Computed values

* amorphous SiO2 with 4.1 F per nm², ligand transfer F* + SiCl2(CH3)2 → Cl* + SiFCl(CH3)2, which hands Cl to a top Si atom (originally bonded to 3 O and 1 F), 1.45 nm² cell: RPBE//r2SCAN+rVV10 (remark: r2SCAN+rVV10 missed its lab check on barriers; one patch of a glass that a learned potential made) intrinsic activation energy (relative to the adsorbed reactant) 1.84 eV, transition-state energy relative to the separated reactants 2.27 eV, reverse barrier height referenced to the adsorbed products 1.62 eV, max_(i<j) (E_j − E_i) along the reaction path, including desorption 2.27 eV
* (110) face of silicon in which every outermost atom carries one hydrogen atom, reaction Si-H* + PCl3 → Si-Cl* + PHCl2, A = 1.25 nm² per cell: HSE06-D3(BJ)//r2SCAN+rVV10 (remark: r2SCAN+rVV10 missed its lab check on barriers) E_a from the adsorbed state 1.88 eV, transition-state energy relative to the separated reactants 1.46 eV